Simulation summary

Task: estimate the PBEsol result for Na2Cd2AsP (space group P-4m2, tetragonal).
Answer: formation energy -0.30 eV per atom

Task: estimate the MACE-MPA-0 (machine-learned potential) result for β-gallium nitride (-0.8% uniaxial strain along [110]).
Answer: energy relative to the unstrained cell 0.586 meV/atom and uniaxial stress, positive in tension -2.010 GPa

Task: estimate the optB88-vdW result for Sr4In5La (space group P4/mmm).
Answer: density of states within about 0.2 eV of the Fermi level 0.622 states/eV per atom

Q: What does PET-OMAD-S+D3(BJ) (machine-learned potential) give for BiAsTe3 (space group R3m, rhombohedral)?
A: The volume is 28.3 Å³ per atom.

Task: estimate the EAM (force field) result for CoCuAl (space group F-43m, cubic).
Answer: volume 15.3 Å³ per atom

Task: estimate the HSE06 result for ZrNi4S4 (space group I-42m, tetragonal).
Answer: calculated band gap 0.00 eV

Task: estimate the r2SCAN+rVV10 result for TiMoReTe6 (space group Cm, monoclinic).
Answer: formation energy -0.34 eV per atom

Q: What does BEEF-vdW give for Cu2Te2Se (space group C2/m, monoclinic)?
A: The calculated band gap is 0.00 eV.

Task: estimate the PBEsol result for M-fergusonite lutetium niobate (-2% uniaxial strain along [010]).
Answer: volume 11.6 Å³ per atom

Task: estimate the MEAM (force field) result for Fe5CoNi (space group R3m, rhombohedral) (+1.5% biaxial strain in the (10-10) plane).
Answer: energy relative to the unstrained cell 3.789 meV/atom and mean in-plane stress, positive in tension 3.259 GPa

Q: What does r2SCAN0 give for ordered LiBr0.5I0.5 (space group P4/mmm, tetragonal)?
A: The volume is 23.6 Å³ per atom.

Task: estimate the SCAN result for CoCrCl6 (space group R-3).
Answer: density of states within about 0.2 eV of the Fermi level 0.596 states/eV per atom, spin polarisation near the Fermi level -90.95 % and largest spin moment on one atom 2.714 μB

Q: What does PBEsol give for In3Al3P4As2 (space group P3m1, trigonal) (+3% biaxial strain in the (0001) plane)?
A: The hole mass (harmonic mean over directions) is 0.205 m_e, the energy relative to the unstrained cell is 18.51 meV/atom and the mean in-plane stress, positive in tension is 4.127 GPa.

Q: What does PBEsol+D3(BJ) give for SnS2 (space group Fd-3m)?
A: The calculated smallest direct gap is 1.033 eV.
Measurements on SnS2 (CdI2 type, P-3m1) find a smallest direct gap of 2.88 eV (single crystal, forbidden direct transitions, optical absorption).

Task: estimate the PET-OMat-S (machine-learned potential) result for ordered Hg0.5Zn0.5S (space group P6_3mc, hexagonal) (on the lattice of HgZnSe2) (remark: without LO-TO splitting).
Answer: highest zone-center phonon 256 cm⁻¹

Task: estimate the r2SCAN result for Mn3AsCl2Br (space group Pm, monoclinic) (-1.5% biaxial strain in the (010) plane).
Answer: magnetic moment 2.11 μB per atom

Task: estimate the HSE03 result for CaF2 (space group Fm-3m) (-3% biaxial strain in the (110) plane).
Answer: calculated band gap 9.17 eV
When unstrained CaF2 (Fm-3m) is measured, the band gap is 12.2 eV.

Task: estimate the PBEsol result for Ta2ZnC (space group R-3m).
Answer: bulk modulus 196 GPa

Task: estimate the N12-SX result for Tl3AgH4 (space group Imm2, orthorhombic).
Answer: electron effective mass 0.23 electron masses

Q: What does HSE06 give for Y3GaO6 (space group Cmc2_1, orthorhombic) (+2% biaxial strain in the (001) plane, other dimensions held)?
A: The electron effective mass is 0.44 electron masses.

Q: What does r2SCAN+rVV10 give for downeyite (selenium dioxide) (-3.6% uniaxial strain along [100])?
A: The onset of strong absorption (10 per μm) is 4.362 eV, the reflectance at 589 nm is 13.52 %, the refractive index at 589 nm is 2.163, the extinction coefficient at 589 nm is 0.000, the refractive index at 193 nm is 1.982 and the extinction coefficient at 193 nm is 1.256.
Experiment gives unstrained SeO2 (P42/mbc) a refractive index of 1.76 (at 589 nm).

Task: estimate the SOGGA11 result for Al3As2Sb (space group P31m, trigonal) (remark: doubtful: it includes the strain energy of another functional's geometry).
Answer: formation energy -0.45 eV per atom

Task: estimate the LDA result for ScAg5As (space group P4/mmm, tetragonal) (-1% biaxial strain in the (001) plane).
Answer: density of states within about 0.2 eV of the Fermi level 0.575 states/eV per atom, energy relative to the unstrained cell 0.730 meV/atom and mean in-plane stress, positive in tension -0.527 GPa

Q: What does PBEsol give for Ag3NO3Se (space group R3c, rhombohedral)?
A: The elastic constant C13 is 40.20 GPa, the elastic constant C33 is 58.43 GPa, the elastic constant C44 is 8.10 GPa, the Poisson's ratio (Hill average) is 0.416, the longitudinal speed of sound in a polycrystal is 3.130 km/s and the transverse speed of sound in a polycrystal is 1.189 km/s.

Task: estimate the HSE06 result for Ba4Pt2AuZn (space group P-6m2, hexagonal) (+0.8% biaxial strain in the (11-20) plane).
Answer: calculated band gap 0.00 eV

Q: What does r2SCAN give for LiSb3O4Br2 (space group Amm2, orthorhombic) (on the lattice of LiSb3O4Cl2)?
A: The shear modulus (Hill average) is 35.46 GPa, the Young's modulus (Hill average) is 91.86 GPa, the Poisson's ratio (Hill average) is 0.295, the longitudinal speed of sound in a polycrystal is 4.516 km/s and the transverse speed of sound in a polycrystal is 2.434 km/s.

Task: estimate the r2SCAN result for Ru7Co (space group Fm-3m) (+1.6% biaxial strain in the (001) plane).
Answer: volume 13.4 Å³ per atom

Q: What does WC give for CsLiAgF6 (space group P-31c) (remark: doubtful: the average over energy may be far from the value at the Fermi level itself, and can even change the other way)?
A: The density of states within about 0.4 eV of the Fermi level is 0.603 states/eV per atom.

Task: estimate the vdW-DF result for YSc3O6 (space group R-3, rhombohedral) (remark: doubtful: it includes the strain energy of another functional's geometry).
Answer: formation energy -3.70 eV per atom

Q: What does PET-OMat-S (machine-learned potential) give for Mo6W5Ru (space group Immm)?
A: The bulk modulus is 267 GPa.

Q: What does PBEsol+D3(BJ) give for K2Al2S3Te (space group C2)?
A: The electron effective mass is 0.30 electron masses.

Task: estimate the PET-OMat-S (machine-learned potential) result for TbMnSb2 (space group P4/nmm, tetragonal).
Answer: shear modulus (Hill average) 35.92 GPa, Young's modulus (Hill average) 86.93 GPa, Poisson's ratio (Hill average) 0.210, longitudinal speed of sound in a polycrystal 3.518 km/s, transverse speed of sound in a polycrystal 2.131 km/s and elastic Debye temperature 243.1 K